DFT results

intermetallic MgPtZn in Cmcm
functional: DFT-r2SCAN
Pt 5d orbital occupancy per atom: 9.5
barycentre of the filled part of the Pt 5d band referenced to the Fermi energy: -3.35 eV
Zn 3d orbital occupancy per atom: 10
barycentre of the filled part of the Zn 3d band referenced to the Fermi energy: -7.59 eV

BaAgIn2Sn in Imm2
functional: DFT-r2SCAN
atomic volume: 29 Å³/atom

intermetallic ZrNb2Mo in P4/mmm
functional: DFT-r2SCAN
400–700 nm absorption cross section per volume of a sphere in water in the small-particle limit: 11 μm²/μm³
700–1350 nm absorption cross section per volume of a sphere in water in the small-particle limit: 4.0 μm²/μm³

Ca4Ga3Ge (calcium gallium germanide) in Pmm2
functional: DFT-r2SCAN
L* value: 75
redness (a*): -3
b* coordinate in CIELAB colour space: 9
chroma (C*_ab): 9

intermetallic Ti5NbIn6 in Immm
functional: DFT-r2SCAN
logarithmic derivative of the magnetic moment with respect to volume: 4.27
B: 98.9 GPa

C16H14F2N2O2 in P-1
functional: r²SCAN+rVV10 shifted to the HSE06 gap
long-wavelength limit of the optical refractive index n_∞: 1.75
high-frequency relative permittivity: 3.05
refractive index at a wavelength of 589 nm: 1.79
Δn (long-wavelength limit): 0.217
Δn at 589 nm: 0.246
Abbe's number: 23

YScRuIn in P4mm
functional: DFT-r2SCAN
heat of formation: -0.6 eV/atom

Li7P3S11 in P-1
functional: DFT-r2SCAN
⟨V_Bader⟩(Li): 3.9 Å3
⟨V_Bader⟩(P): 10.4 Å3
⟨V_Bader⟩(S): 33.4 Å3

intermetallic La2SnBi5 in Cmmm, Sn-119 Mossbauer data
functional: r²SCAN+rVV10
isomer shift (IS) at the Sn site relative to CaSnO3 or SnO2: 2.67 mm/s
nuclear quadrupole splitting of Sn: -1.41 mm/s
main component V_zz of the EFG tensor at Sn: 17.0 ×10²¹ V/m²
Sn quadrupolar asymmetry parameter η_Q: 0.02

SrLa2Cu2O6 (strontium lanthanum copper oxide) in I4/mmm
functional: r²SCAN shifted to the HSE06 gap
ordinary index n_o at 589 nm (E ⊥ c): 2.61
refractive index at 589 nm for light polarized along c: 2.11

RbU(SO4)2 in P63/mmc
functional: r²SCAN+U
total magnetic moment per atom: 0.2 μB per atom

MgHfZnGa in Pmmm
functional: DFT-r2SCAN
main component V_zz of the EFG tensor at Mg: 1.59 ×10²¹ V/m²
Mg quadrupolar asymmetry parameter η_Q: 0.25
magnitude of C_Q(Mg): 7.64 MHz
Mg NQR frequency ν_NQR (highest line): 2.26 MHz
main component V_zz of the EFG tensor at Hf: -7.08 ×10²¹ V/m²
Hf quadrupolar asymmetry parameter η_Q: 0.44

Y5Zn2Te2 (yttrium zinc telluride) in Cmcm
functional: r²SCAN+rVV10
yttrium 4d density of states at the Fermi energy per eV per yttrium atom: 1.00
zinc 3d density of states at the Fermi energy per eV per zinc atom: 0.018
tellurium 5s density of states at the Fermi energy per eV per tellurium atom: 0.011
tellurium 5p density of states at the Fermi energy per eV per tellurium atom: 0.046

Y2Pd4ZnSi3 (yttrium palladium zinc silicide) in P-4m2
functional: DFT-r2SCAN
avg. Bader charge (Y): 1.80 e
avg. Bader charge (Pd): -1.10 e
avg. Bader charge (Zn): 0.22 e
avg. Bader charge (Si): 0.19 e

Sr10Fe10O27 (strontium iron oxide) in Pmm2
functional: r²SCAN+U
avg. Bader charge (Sr): 1.62 e
avg. Bader charge (Fe): 1.82 e
avg. Bader charge (O): -1.27 e

La2Cu4AuGe3 (lanthanum copper gold germanide) in P-4m2
functional: DFT-r2SCAN
free-carrier plasma energy without interband screening: 4.24 eV
smallest principal value of unscreened ħω_p: 3.26 eV
lowest plasmon energy ħω_pl: 13.36 eV
−ε′/ε″ (633 nm): 0.17
opaque-surface solar absorptance α_sol: 42 %
daylight transmittance of a 10 nm film: 30 %